rev-vdW-DF2 gives the band of the O-H stretch of OH bonded to two La (mixed with the O-H stretch of OH bonded to three La; one mode per cell) on hydroxylated hexagonal La₂O₃(0001) at a coverage of 10.0 OH per nm² (1.2 nm² cell) (remark: such values missed their lab check in r2SCAN+rVV10; one of several forms of this termination) a harm. freq. of 3673 1/cm.
r2SCAN+rVV10 on rescaled rev-vdW-DF2 geometries gives an interstitial C atom beneath the Ru(101̄0) surface (1.4 C atoms/nm², most stable site 2.15 to 4.3 Å deep) (remark: the same calculation in rev-vdW-DF2 missed its lab check on pure metals) an energy of absorption of carbon with respect to gaseous CH₄ minus 2 H₂ (negative when exothermic) of 2.98 eV and an energy relative to adsorbed C of 1.39 eV.
r2SCAN-D4//ωB97X-D3(BJ) predicts that the gas-phase protolysis Ir(acac)(cod) + HCl → Ir(cod)Cl + Hacac (Hacac: acetylacetone (enol), acac: acetylacetonate, cod: 1,5-cyclooctadiene) (remark: the same calculation in ωB97M-V missed its lab check on activation energies; the saddle lies below the separated products) has a singlet TS enthalpy relative to isolated reactants (T = 298 K) of 24.2 kJ mol⁻¹.
r2SCAN+rVV10//rev-vdW-DF2 gives H₂O₂(ads) → 2 OH(ads) on Rh(111) (remark: the same calculation in rev-vdW-DF2 missed its lab check; the saddle is mainly another motion than the bond's breaking; the slab's lower magnetic state isn't used) an intrinsic activation energy of the surface step, from the adsorbed reactant of 0.04 eV and an ETS relative to the gas-phase reactant of -0.75 eV.
PBE0-D3(BJ) predicts that the gas-phase reaction LaCp3(NH3) → LaCp3 + NH3 has a La-L bond length in the reactant (L = leaving ligand, bound through N) of 2.686 Å, a total Wiberg-Mayer bond index to the leaving ligand of 0.35, an inverse compliance constant of the breaking bond of 56 N/m, a sum of Bader atomic charges over the leaving ligand in the reactant of 0.05 e and a vertical bond dissociation energy, electronic energy only of 85 kJ mol⁻¹.
PBEsol ΔSCF on r2SCAN+rVV10 geometries predicts that a Ru atom (in C8H10O2Ru; bonded to 6 C, and to 3 Mo of the surface) of the adsorbed product of the step Ru(dmbd)(CO)3 → Ru(dmbd)(CO)2* + CO* (dmbd = 2,3-dimethylbutadiene) on pristine Mo(110) (coverage 0.89 per nm²) (remark: its lab check passed, but had no case like this; its calibration, in a metal, may not carry over; the product may have lower forms; less sure for a transition metal in a compound) has a Ru 3d5/2 core-level binding energy relative to EF (calibrated against one experimental peak) of 280.19 eV.
transition-state theory on optB88-vdW//r2SCAN+rVV10 (no better than guessing on published processes) predicts that the initial uptake of HfCl4 after the inhibitor trichloro(propyl)silane (100 Pa; a layer with a one-molecule gap in each cell wherever it stays) on W(110) (clean) vs. a-SiO₂ (4.1 OH nm⁻²) (precursor at 10 Pa) (remark: r2SCAN+rVV10 missed its lab check on sticking probabilities; first steps on ideal surfaces, not a film's selectivity; one patch of a glass that a learned potential made; the slab has a lower form; this approach missed its lab check on selectivity; uptake on W(110) is rough) has a log10 of the ratio of the uptake rate on W(110) to that on SiO₂ at 150 °C of 0.0 and a log10 of the ratio of the uptake rate on W(110) to that on SiO₂ at 250 °C of 0.0.
scalar-relativistic CCSD(T) predicts that an isolated pair of neutral Na and Cr atoms (lowest electronic state found, head-on collision, by centre-of-mass energy) (remark: not checked against measurements) has a distance of closest approach at 3 eV of 1.713 Å, a distance of closest approach at 10 eV of 1.412 Å, a distance of closest approach at 30 eV of 1.151 Å, a distance of closest approach at 100 eV of 0.865 Å, a distance of closest approach at 300 eV of 0.608 Å and a distance of closest approach at 1000 eV of 0.4122 Å.
r2SCAN+rVV10 on r2SCAN geometries gives cleavage along a (111) plane doped with Sc at Al sites in Al in Fm3̄m, #225 (3.63 Sc per nm² or 1 per 4 primitive cells of the plane, neutral cell, cut between atomic planes 2.30 Å apart) (remark: not checked against measurements) a change in unrelaxed cleavage energy per Sc atom with respect to the pristine crystal of 0.08 eV, a critical stress σc for rigid cleavage, estimated at the r²SCAN peak-stress opening of 14.0 GPa and a relative change in peak traction compared with the pure crystal, estimated at the r2SCAN peak opening of 0.0 %.
PBE0-D3(BJ)//ωB97X-D3(BJ) gives the gas-phase dissociative ionization e⁻ + i-Si4H10 → Si(SiH3)3 + H⁺ + 2 e⁻ (remark: not checked against measurements) a thermodynamic threshold (T = 0 K) of 17.03 eV.
r2SCAN ΔSCF on r2SCAN+rVV10 geometries gives a C atom (in C6H17HfN2O; bonded to 2 H, N and C; one of 2 alike) of the adsorbed product of the step O-Hf(NEtMe)3* + H2O → O-Hf(NEtMe)2(OH)* + HNEtMe (earlier: Hf(NEtMe)4 binds at O-H and loses NEtMe as HNEtMe) on OH-terminated m-HfO₂(1̄11) (terminal OH: 2.3 nm⁻², bridging OH: 2.3 nm⁻²) (coverage 0.76 per nm²) (remark: not checked against measurements; the product may have lower forms) a C 1s BE shift from C with 2 H, N and C as bonded neighbors in TEMAH vapor of -0.07 eV, an initial-state part of the C 1s shift (relative to C bonded to 2 H, N and C in gaseous Hf(NEtMe)4) of 0.65 eV and a final-state (screening) part of the C 1s shift (relative to C bonded to 2 H, N and C in gaseous Hf(NEtMe)4) of -0.72 eV.
transition-state theory on HSE06-D3(BJ)//r2SCAN+rVV10 gives the reaction O-TaCl4* + NH3 → O-TaCl3(NH2)* + HCl (co-reactant's ligand exchange; following O-H* + TaCl5 → O-TaCl4* + HCl; the grafted Ta is bonded to one O and one OH of the surface) on alpha-cristobalite SiO₂ (101) surface, single silanol coverage 4.9 /nm² (1.63 nm² cell) (remark: r2SCAN+rVV10 missed its lab check on barriers; the products lie above the transition state) a log₁₀ of the first-order rate constant for reaction from the adsorbed state, in s⁻¹, at 100 °C of -6.6, a log₁₀ of the first-order rate constant for reaction from the adsorbed state, in s⁻¹, at 200 °C of -2.6, a log₁₀ of the first-order rate constant for reaction from the adsorbed state, in s⁻¹, at 300 °C of -0.1 and a log₁₀ of the first-order rate constant for reaction from the adsorbed state, in s⁻¹, at 400 °C of 1.8.